Simulation summary

Q: What does TASK give for interstitial H near the interface of amorphous Al2O3 on SnO(001) (0.0 Å deep on the SnO side of interface 1, q = +1 bonds to 1 O, q = -1 bonds to 1 Sn) (remark: one site in one model; one charge is only metastable; includes a wider rearrangement of the stack; the H stays a proton, with its electrons on the stack's own atoms; its depth differs with its charge; the same calculation in HSE06 missed its lab check)?
A: The transition level above valence band of SnO (+1/0) is 1.73 eV.